DFT results

Crystal; Space group; System; Functional; Length of the most stretched In–P bond at 0% tensile strain [Å]; Length of the most stretched In–P bond at 1% tensile strain [Å]; Length of the most stretched In–P bond at 2.5% tensile strain [Å]; Length of the most stretched In–P bond at 5% tensile strain [Å]; Length of the most stretched In–P bond at 7.5% tensile strain [Å]; Length of the most stretched In–P bond at 10% tensile strain [Å]
indium phosphide (InP); F-43m; ordered substitutional alloy with Mg occupying 1/8 of the In sites, In₇MgP₈ (F-43m), uncharged cell, stretched in the [111] direction with all other strains free to relax; r2SCAN; 2.572; 2.581; 2.596; 2.630; 2.674; 2.730